Computed values

Formula  Symmetry  System  Theory  Remark  Result
V_O–S complex near the a-Al<sub>2</sub>O<sub>3</sub>/a-InGaZnO<sub>4</sub> interface  -  0.7 Å into the amorphous InGaZnO4 from interface 2  HSE06 hybrid DFT  one site in one model; shallow levels aren't counted; includes a wider rearrangement of the stack  stable charge state at the VBM of amorphous InGaZnO<sub>4</sub> 4 e; most stable charge state when E<sub>F</sub> lies at the CBM of a-InGaZnO<sub>4</sub> 0.00 e
the reaction Mo(OH)Cl4* → MoCl4* + OH* on Si-terminated hexagonal MoSi2(10-11)  -  -  harmonic transition-state theory on RPBE//rev-vdW-DF2  the surface itself rearranges  log10 k<sub>fwd</sub> (s⁻¹) at 200 °C 7.4; log10 k<sub>fwd</sub> (s⁻¹) at 300 °C 8.5; log10 k<sub>fwd</sub> (s⁻¹) at 400 °C 9.3; base-10 logarithm of the per-site reverse rate constant in s⁻¹ at 300 °C and unit coverages 5.7
wurtzite AlN with In on 25% of the cation sites, with the dopants confined to every second basal plane  -  stress-free, Al36In12N48 cell, single domain  r2SCAN+rVV10  -  clamped-ion piezoelectric stress constant e33 -0.57 C m⁻²; e33^int 1.75 C m⁻²; C33 at fixed internal atomic coordinates 445 GPa
Si  -  W<sub>i</sub>, net spin 1 μB at charge +1 and 0 μB at charge 0  DD-r2SCAN  -  ΔQ (+1/0) 1.04 amu^½ Å; largest shift in atomic position between the relaxed +1 and 0 charge states 0.07 Å
fluorinated monoclinic HfO2(001), with 7.6 bridging F per nm²  -  recoil ejection of O from the surface, kick along the outward normal to the O atom, which has 3 O-Hf bonds to the surface and lies 1.71 Å below the highest atom, 1.06 nm² cell at 0 K, one trajectory after a recoil of 12.16 eV  r2SCAN molecular dynamics  -  rise in potential energy 45.47 fs into the simulation 9.92 eV; rise in potential energy 58.73 fs into the simulation 10.36 eV; rise in potential energy 74.39 fs into the simulation 10.71 eV
Al3Sc  Pm-3m  free-standing 0.55 nm diameter [110] nanowire, 8 atoms per repeat, as Al6Sc2  PBEsol on rescaled r2SCAN geometries  not checked against measurements  excess energy with respect to bulk at 0 K 1.209 eV/atom; effective surface energy γ<sub>eff</sub> at 0 K (excess energy per nominal area) 1.57 J/m2
Hf(NMe2)4 adsorbed on bare Pd(111)  -  coverage 0.95 per nm², intact  rev-vdW-DF2  -  shortest Hf_ads–Pd_surf bond distance 2.77 Å
monolayer Ga<sub>2</sub>Se<sub>3</sub> in the α-In<sub>2</sub>Se<sub>3</sub> structure  -  at -1% biaxial strain, relaxed from a polar start, fourfold metal below and sixfold above  PBEsol with spin-orbit coupling  not checked against measurements  valence band edge relative to the vacuum level above the top surface (at 0.28 of the distance from Γ to M) -5.916 eV; energy of the conduction band bottom at 0.96 of the Γ-to-M distance, measured from the vacuum level above -4.866 eV
dissociative (e,2e) reaction of gas-phase TaH<sub>2</sub>Cl<sub>2</sub> leading to neutral TaHCl<sub>2</sub> and the H⁺ ion  -  -  r2SCAN-D4//ωB97X-D3(BJ)  not checked against measurements  reaction threshold energy from thermochemistry at 0 K 16.55 eV
Bi4I  C2/m  r2SCAN structure, axes b < c < a  PBEsol + Boltzmann transport with a constant mean free path  not checked against measurements; without dispersion, so weakly bound layers or chains may lie too far apart  transverse orbital magnetoresistance Δρ/ρ at Bλ = 100 T nm (averaged over three axes) 6.1 %; transverse orbital magnetoresistance Δρ/ρ at Bλ = 1000 T nm (averaged over three axes) 120 %; three-axis-averaged longitudinal orbital magnetoresistance at Bλ = 100 T·nm 4.0 %; three-axis-averaged longitudinal orbital magnetoresistance at Bλ = 1000 T·nm 62 %
LuNi<sub>2</sub>Ge<sub>2</sub>  I4/mmm, No. 139  (110) top surface, current along [1-11], single crystal with fully diffuse surfaces  r2SCAN + a Boltzmann size-effect model  not checked against measurements; its bulk resistivity comes from a calculation that missed its lab check  resistivity at 295 K for a film thickness of 5 nm 27.2 micro-ohm cm; resistivity at 295 K for a film thickness of 10 nm 23.3 micro-ohm cm; resistivity at 295 K for a film thickness of 20 nm 21.2 micro-ohm cm
glassy InGaZnO<sub>4</sub>  -  O atom (bonded to 2 In, 1 Ga and 1 Zn; 3.53 Å from the defect) at an O vacancy (charge 0; the missing O was bonded to 1 In and 3 Ga; nearest metals Ga at 1.8 Å, Ga at 2.3 Å, Ga at 2.3 Å, In at 2.4 Å and Ga at 3.6 Å)  r2SCAN meta-GGA  such values missed their lab check; a learned potential made the glass; it may ionize in a larger cell  nuclear quadrupole coupling constant C_Q of ¹⁷O -2.92 MHz; electric field gradient asymmetry parameter 0.37
wurtzite AlN  P63mc  Re on Al's site, neutral, 1e20 defects/cm³  PBEsol (partly with r2SCAN force constants) + T-matrix and Boltzmann transport  the same calculation in r2SCAN missed its lab check  in-plane (⊥ c) lattice thermal conductivity at 300 K 89.3 W/m-K; phonon thermal conductivity parallel to the c-axis at T = 300 K 93.9 W/m-K
reaction Cu(dmap)2* → Cu(dmap)* + dmap* on Al-terminated θ-CuAl2(001) precovered with 5.5 CH3 per nm²  -  1.83 nm² cell, dmap: 1-dimethylamino-2-propoxide  rev-vdW-DF2  this method missed its lab check on clean surfaces' barriers; the surface itself rearranges; the layer rearranges into a higher form than its reference, and a lower one may exist  activation energy from the adsorbed reactant 0.18 eV; transition-state level on the energy profile, with the gas-phase reactant as zero -3.45 eV
two-atom system of uncharged Si and Ir in free space  -  lowest electronic state found, head-on collision, by centre-of-mass energy  scalar-relativistic ωB97M-V  not checked against measurements  r<sub>min</sub>(E = 1000 eV) 0.571 Å; r<sub>min</sub>(E = 3000 eV) 0.3998 Å
fluorinated m-ZrO<sub>2</sub>(-111) slab with 18.0 F atoms per nm² of surface  -  -  r2SCAN ΔSCF on r2SCAN+rVV10 geometries  its lab check passed, but had no case like this; the surface is metastable, as it has a lower form  O 1s core ionization energy at an interior site around 5 Å deep (from the vacuum level, calibrated to one experimental peak) 537.51 eV
initially unpassivated iridium (111) surface with chlorine adsorbed to an areal density of 11.8 atoms/nm²  -  0.76 nm² cell  r2SCAN+rVV10  a rebuilt layer, which a real surface needn't reach  number of broken back bonds per cell 9
wurtzite CoO(0001) with 5.7 bridging OH per nm² (a model of native cobalt oxide)  -  reaction [C6H6N]* + HfCl4 → Cl* + [C6H6N]HfCl3* at a full inhibitor layer of aniline (bound by aniline + OH* → C6H6N* + H2O; 3.6 per nm²), less one molecule per cell,, 1.40 nm² cell, gas at 10 Pa  transition-state theory on optB88-vdW//r2SCAN+rVV10  not checked against measurements; no saddle was found; the product can fall back, so it assumes a further step that takes 1 s; the products lie above the transition state; this method nearly closes the oxide's gap; with estimated vibrations  common logarithm of the net per-site reaction rate in s⁻¹ at 150 °C, competition from other reactions ignored -6.6; common logarithm of the net per-site reaction rate in s⁻¹ at 250 °C, competition from other reactions ignored -5.1; common logarithm of the net per-site reaction rate in s⁻¹ at 350 °C, competition from other reactions ignored -4.1
a parallel bilayer of SnS2 on ZrS2 in AbC AbC stacking  -  sites lettered from the bottom, anions in capitals, strained to a common lattice  optB86b-vdW  not checked against measurements  valence band maximum with respect to the top-surface vacuum level -6.614 eV; conduction band minimum relative to the top vacuum level -5.563 eV
beta-Ga2O3  C2/m  Ta on Ga's site, octahedral Ga site, charge +2, no free-carrier scattering, averaged over directions  PBEsol (partly with r2SCAN force constants) + T-matrix and Boltzmann transport  the same calculation in r2SCAN missed its lab check on dopants that give free carriers; the defect's scattering is probably a little low  defect concentration for a 10% reduction in lattice thermal conductivity at 300 K 2.3e+19 cm⁻³; defect concentration for a 50% reduction in lattice thermal conductivity at 300 K 4.4e+20 cm⁻³
non-crystalline RuO<sub>2</sub> skin on Ru(0001) carrying 3.8 OH groups per nm² (native oxide of ruthenium, modelled)  -  reaction O-H* + Hf(NMe2)4 → O-Hf(NMe2)3* + HNMe2 (Hf(NMe2)4 = tetrakis(dimethylamido)hafnium) at a full inhibitor layer of (dimethylamino)trimethylsilane (bound by SiMe3(NMe2) + H* → SiC3H9* + C2H7N; 2.5 per nm²), 1.57 nm² cell  r2SCAN+rVV10  a surface atom is drawn up, over an unknown barrier; its electronic state is in doubt; one patch of a glass that a learned potential made  H–N distance between the reacting atoms in the transition state 1.62 Å; Hf–O distance between the reacting atoms in the transition state 2.21 Å; O–H distance between the reacting atoms in the transition state 1.05 Å; Hf–N distance between the reacting atoms in the transition state 2.22 Å
Mo(110), with half a layer of O in threefold hollows (2×1)  -  Ge atom (in GeH3; bonded to 3 H, and to 3 Mo of the surface) of reacted GeH4 (split into GeH3 (on Mo) and H (on Mo)), coverage 0.89 per nm²  r2SCAN+rVV10  other products may be lower  smallest bond length d(Ge–H) 1.53 Å; length of the longest germanium–hydrogen bond 1.74 Å; shortest adsorbate–surface Ge–Mo distance 2.65 Å; length of the longest bond from germanium to surface molybdenum 3.00 Å; height h above the top non-H atom of the adsorbate-free slab 1.2 Å
gaseous Sn(OAc)2  -  -  PBE0-D3(BJ)  -  electric dipole moment 0.91 D; HOMO energy level -7.22 eV; theoretical ΔE<sub>HOMO</sub>-LUMO 6.21 eV; ZPVE 269.1 kJ/mol; absolute entropy at 298 K (standard state) 444 J/(mol K); harmonic wavenumber of the strongest infrared band 1502 1/cm
rutile TiO<sub>2</sub> with 2 Ti replaced by Ga and 1 oxygen vacancy in a supercell of 24 formula units  -  lowest arrangement found, stress-free, space group Amm2, the ideal rutile cell's axes a ≤ b  PBEsol on r2SCAN+rVV10 geometries  not checked against measurements  avg. O Born effective charge (BEC, aa component) -2.96 e; mean oxygen dynamical effective charge along the b axis -2.96 e; average Born effective charge of O along the c axis -3.62 e
L10 TiGa  P4/mmm  (100) top surface, current in that plane and perpendicular to [010], single crystal with fully diffuse surfaces  r2SCAN + a Boltzmann size-effect model  not checked against measurements; its bulk resistivity comes from a calculation that missed its lab check  295 K resistivity of a square nanowire, 5 nm × 5 nm cross-section 52.0 micro-ohm cm; 295 K resistivity of a square nanowire, 10 nm × 10 nm cross-section 38.5 micro-ohm cm; 295 K resistivity of a square nanowire, 20 nm × 20 nm cross-section 31.4 micro-ohm cm
a-InZnO (In:Zn = 2:1)  -  Zn atom (neighbours O at 1.86, 1.98, 2.03 and 2.15 Å; H at 1.75 Å; nearest metal Zn at 3.04 Å; 1.75 Å from the defect) at interstitial H (charge 0; as H on metal; nearest metals Zn at 1.7 Å, In at 2.1 Å, Zn at 3.0 Å, Zn at 3.3 Å and In at 3.4 Å)  HSE06 on r2SCAN geometries  a learned potential made the glass; the structure isn't a minimum in HSE06; this form is never the stable one in HSE06  integrated s spin density within the atom's PAW sphere -0.018 electrons; n<sub>p</sub>↑ − n<sub>p</sub>↓ within the atomic PAW sphere 0.003 electrons; local d spin magnetization in the PAW sphere 0.081 electrons
cyclo-C(O)CCCHCHCHCHCH adsorbed on Cu(111)  -  -  rev-vdW-DF2  -  smallest bond length between C of the adsorbate and Cu of the surface 2.06 Å; O–C bond length in the adsorbate 1.22 Å; maximum C–C bond distance in the adsorbate 1.50 Å
hexagonal BN  -  Ca<sub>B</sub>, in the growth that favours it most, with chemical potentials relative to the elements of -1.6 eV for Ca and -1.77 eV for B  r2SCAN+rVV10 with HSE06 band edges  not converged with the cell's size; not checked against measurements  formation energy at the VBM for charge state +1 3.96 eV; formation energy at the VBM for charge state 0 5.42 eV; formation energy at the VBM for charge state -1 7.90 eV; formation energy with the Fermi level at midgap 5.15 eV
gas-phase reaction AgCl(NH3) → AgCl + NH3  -  -  a collision-limit estimate on r2SCAN-D4//PBE0-D3(BJ)  not checked against measurements  log10 of the upper-bound first-order rate constant (s⁻¹) in the high-pressure limit at 200 °C 2.4; log10 of the upper-bound first-order rate constant (s⁻¹) in the high-pressure limit at 300 °C 4.9; log10 of the upper-bound first-order rate constant (s⁻¹) in the high-pressure limit at 400 °C 6.7
gas-phase ion-pair formation e⁻ + ZnEt(NMe2) → ZnEt⁺ + NMe2⁻ + e⁻  -  -  B2GP-PLYP-D3(BJ)//ωB97X-D3(BJ)  not checked against measurements  reaction threshold energy from thermochemistry at 0 K 9.39 eV
elementary step WF<sub>2</sub>(ads) + H(ads) → WF(ads) + HF(ads) on tetragonal WSi<sub>2</sub>(112) with Si termination  -  -  harmonic transition-state theory on optB88-vdW//rev-vdW-DF2  the same calculation in rev-vdW-DF2 missed its lab check on barriers; the saddle is only one stage's, and another may be higher; DFT didn't follow the whole path  log10 of the forward rate coefficient in s⁻¹ per surface site at 200 °C, for unit coverages of the reactants -0.2; log10 of the forward rate coefficient in s⁻¹ per surface site at 300 °C, for unit coverages of the reactants 2.1; log10 of the forward rate coefficient in s⁻¹ per surface site at 400 °C, for unit coverages of the reactants 3.7; base-10 logarithm of the per-site reverse rate constant in s⁻¹ at 300 °C and unit coverages 8.5
Ga dangling bond (backed by three N) with added Cl near the interface of SiO2 on the polar faces of GaN  -  0.7 Å into the GaN from interface 1, the Ga face, (0001), of GaN against SiO2  HISS  one site in one model; the site was built around H, so may be tight; a lower structure may be missing; the passivant also bonds to other atoms; not checked against measurements  E<sub>bind</sub> of Cl (isolated-atom reference, positive = stable against loss of the atom), same charge +1 with and without the atom 0.58 eV; E<sub>bind</sub> of Cl (isolated-atom reference, positive = stable against loss of the atom), same charge 0 with and without the atom 3.74 eV; binding energy with respect to free atomic chlorine for a mid-gap Fermi level in GaN (positive means favourable) 2.28 eV; Cl removal energy referenced to the free atom at E<sub>F</sub> = E<sub>v</sub> + E<sub>g</sub> of GaN (positive if bound) 3.74 eV